Simulation summary

Calculations on rhombohedral lutetium scandate (R3̄) (temperature: 300) with Boltzmann equation in PET-MAD, on a structure that the potential relaxed and DFT didn't yield an off-diagonal fraction κOD/κL at 300 K (phonon Boltzmann transport, MLFF) of 3.43 %, a τ_4ph⁻¹/τ_tot⁻¹ for heat-carrying phonons at T = 300 K (machine-learned potential, Boltzmann equation) of 3.4 %, a phonon mean-free-path at a normalised accumulated thermal conductivity of 0.5 at 300 K (Peierls–Boltzmann equation, ML interatomic potential) of 92.2 nm, an a-axis lattice thermal conductivity at 300 K (BTE, machine-learned potential) of 9.02 W/(m K), a lattice thermal conductivity κb at 300 K from BTE calculations with an ML potential of 9.02 W/(m K) and a lattice contribution to the c-axis thermal conductivity at 300 K from Boltzmann transport theory with a machine learning potential (MLP) of 9.66 W/(m K). Experiment gives LuScO3 (cubic sesquioxide, Ia-3) a thermal conductivity of 3.9 W/(m K) (single crystal, undoped).
Calculations on the (100) surface of BaTaO3 (Pm-3m) with r2SCAN meta-GGA yield an E_vac − EF of 1.9 eV.